P-for-Sc substitution at the Al3Sc(111)‖3C-SiC(111) (Si-terminated) coincidence interface (substituting for Sc 2.9 Å from the interface plane, one solute atom per 1.16 nm², matched at 4:13 surface cells, rotated by 13.9°, SiC strained by 4.1% and 4.1%) was studied in r2SCAN (remark: not checked against measurements; an idealized interface, with no sites tried inside the SiC; the solute relaxes over 1 Å off that site), where its energy of the segregated solute minus that of the solute on a substitutional site in bulk Al3Sc equals -0.53 eV. Within r2SCAN+rVV10//rev-vdW-DF2, the reaction Al(N(CH3)2)Cl* → AlCl* + N(CH3)2* on Al-terminated D023-ZrAl3(110) (remark: the same calculation in rev-vdW-DF2 missed its lab check) is found to have an activation barrier relative to the adsorbed reactant of 0.98 eV.